DFT results

crystal  space group  case  method  result
Eu2AlSiO6  P4/mmm  -  r²SCAN  cell volume per atom 10.1 Å^3/atom
Lu2Co11Ni6  R-3m  double counting: fixed, kelvin: 600  PBEsol+DMFT at 600 K with a fixed double counting  DMFT magnetic-ion character of the band-edge states (lesser of the two edge values, 0 if there is no gap or a broad band defines it) 0.0 %; mean long-time local moment on cobalt in dynamical mean-field theory 0.8 μB